Calculated properties

crystal  symmetry  system  measured  theory  remark  result
LaZn2HgSi  I4mm, no. 107  -  -  r2SCAN+SOC  -  density of electronic states g(E) within roughly 0.2 eV on either side of the Fermi level 0.250 states/eV per atom
Ni3In  P6_3/mmc, no. 194  (11-20) in-plane biaxial strain of +1.5%  -  vdW-DF  -  density of electronic states g(E) within roughly 0.2 eV on either side of the Fermi level 1.452 states/eV per atom; largest single-site spin moment (m_max) 0.001 μ_B
ZrCuAg  I4mm, no. 107  at the lattice parameters of ZrPdAg  -  DFT-r2SCAN  -  density of electronic states g(E) within roughly 0.2 eV on either side of the Fermi level 0.520 states/eV per atom; average vF 2.270 10⁵ m/s; unscreened plasma energy averaged over polarisation directions 1.838 eV; (ρλ)_avg over directions 39.12 10⁻¹⁶ Ω m²; basal-plane ρλ 29.94 10⁻¹⁶ Ω m²; ρλ figure of merit for c-axis transport 101.0 10⁻¹⁶ Ω m²
AuInSn  P4_2/mmc, no. 131  -  -  DFT-r2SCAN  -  density of electronic states g(E) within roughly 0.2 eV on either side of the Fermi level 0.319 states/eV per atom; unscreened plasma energy averaged over polarisation directions 6.543 eV; bare in-plane plasma frequency ωp,ab 6.646 eV; unscreened plasma frequency along c 6.331 eV; (ρλ)_avg over directions 13.19 10⁻¹⁶ Ω m²; basal-plane ρλ 12.82 10⁻¹⁶ Ω m²
ScCuSi  P6_3/mmc, no. 194  (0001) in-plane biaxial strain of +1.6%  -  DFT-PBEsol  -  density of electronic states g(E) within roughly 0.2 eV on either side of the Fermi level 0.494 states/eV per atom; strain energy Es 6.291 meV per atom; mean biaxial stress (tension positive) 4.054 GPa
antiperovskite Mn4N  Pm-3m, no. 221  +0.5% uniaxial strain parallel to [001]  unstrained Mn4N (Pm-3m): ordered moment 0.9 μB (for Mn, face-centre site)  r2SCAN+SOC  -  density of electronic states g(E) within roughly 0.2 eV on either side of the Fermi level 0.857 states/eV per atom; largest single-site spin moment (m_max) 3.894 μ_B; largest magnitude of the atomic orbital moment μL 0.004 μ_B
Ge3Al5  Cmmm, no. 65  -  -  DFT-HSE06  doubtful: it relaxed to a cell whose proportions differ from the given one's by over 8%  density of electronic states g(E) within roughly 0.2 eV on either side of the Fermi level 0.329 states/eV per atom
TiPtCuZn  I-4m2, no. 119  -  -  DFT-PBEsol  -  density of electronic states g(E) within roughly 0.2 eV on either side of the Fermi level 0.747 states/eV per atom; average vF 3.144 10⁵ m/s; VRH shear modulus G 35.46 GPa; E_Hill 99.72 GPa; unscreened plasma energy averaged over polarisation directions 3.944 eV; (ρλ)_avg over directions 10.77 10⁻¹⁶ Ω m²
Sn2GePb2  R-3m, no. 166  -  -  DFT-PBEsol  -  density of electronic states g(E) within roughly 0.2 eV on either side of the Fermi level 0.212 states/eV per atom; VRH shear modulus G 15.99 GPa; E_Hill 42.17 GPa; C11 61.37 GPa; C12 25.18 GPa; C13 26.64 GPa
Mg2Sc6N  Fm-3m, no. 225  -  -  mBEEF  doubtful: the average over energy may be far from the value at the Fermi level itself, and can even change the other way  density of electronic states g(E) within roughly 0.2 eV on either side of the Fermi level 0.848 states/eV per atom
La2IrRh  Fm-3m, no. 225  -  -  r2SCAN+D3(BJ)-ATM  -  density of electronic states g(E) within roughly 0.2 eV on either side of the Fermi level 0.505 states/eV per atom
Hf3Se2  I4/mmm, no. 139  -  -  r2SCAN+D3(BJ)  -  density of electronic states g(E) within roughly 0.2 eV on either side of the Fermi level 0.290 states/eV per atom
Mg3Sc4Ru  P4/mmm, no. 123  -  -  DFT-r2SCAN  -  density of electronic states g(E) within roughly 0.2 eV on either side of the Fermi level 0.636 states/eV per atom
WPd4  I4/m, no. 87  at the lattice parameters of WNi4  -  DFT (LDA)  -  density of electronic states g(E) within roughly 0.2 eV on either side of the Fermi level 0.529 states/eV per atom
TaTiW2  Fm-3m, no. 225  -  -  HISS  -  density of electronic states g(E) within roughly 0.2 eV on either side of the Fermi level 0.952 states/eV per atom; average vF 6.336 10⁵ m/s
AlB2  P6/mmm, no. 191  -1% uniaxial strain parallel to [0001]  -  DFT-r2SCAN  -  density of electronic states g(E) within roughly 0.2 eV on either side of the Fermi level 0.113 states/eV per atom; strain energy Es 1.307 meV per atom; axial stress under uniaxial loading (tensile positive) -5.127 GPa
Y2AuZnSi2  P-6m2, no. 187  -  -  DFT-r2SCAN  -  density of electronic states g(E) within roughly 0.2 eV on either side of the Fermi level 0.553 states/eV per atom
CdAgCu  I4mm, no. 107  -  -  DFT (LDA)  -  density of electronic states g(E) within roughly 0.2 eV on either side of the Fermi level 0.261 states/eV per atom
Mg2ScSn  P4/mmm, no. 123  (001) biaxial strain, ε∥ = +2.4%, ε⊥ = 0  -  DFT-HSE06  -  density of electronic states g(E) within roughly 0.2 eV on either side of the Fermi level 0.306 states/eV per atom; average vF 7.781 10⁵ m/s; strain energy Es 12.21 meV per atom; mean biaxial stress (tension positive) 3.455 GPa
HfPdCuSi2  I-4m2, no. 119  -  -  TM  -  density of electronic states g(E) within roughly 0.2 eV on either side of the Fermi level 0.271 states/eV per atom
Ti2CuAl3  R-3m, no. 166  (11-20) biaxial strain, ε∥ = +2.25%, ε⊥ = 0  -  DFT-r2SCAN  -  density of electronic states g(E) within roughly 0.2 eV on either side of the Fermi level 0.448 states/eV per atom; spin polarization near the Fermi level -43.94 %; largest single-site spin moment (m_max) 0.843 μ_B; strain energy Es 14.50 meV per atom; mean biaxial stress (tension positive) 6.495 GPa
Ti6Al2C  P4/mmm  -  -  DFT-r2SCAN  -  density of electronic states g(E) within roughly 0.2 eV on either side of the Fermi level 0.903 states/eV per atom
Hf2MoAu  P4/mmm, no. 123  -  -  DFT-HSE06  -  density of electronic states g(E) within roughly 0.2 eV on either side of the Fermi level 0.636 states/eV per atom; average vF 4.547 10⁵ m/s
SnSeTe  P-3m1, no. 164  -  -  DFT-HSE06  -  density of electronic states g(E) within roughly 0.2 eV on either side of the Fermi level 0.419 states/eV per atom